trigonal InSnSb (#156), uniaxial strain ∥ [0001]: -0.75% by r2SCAN (remark: without LO-TO splitting) → highest optical phonon frequency at Γ 125 cm-1
tetragonal V$_3$S$_2$ (#139) by optB88-vdW → ΔH$_f$ -0.8 eV atom⁻¹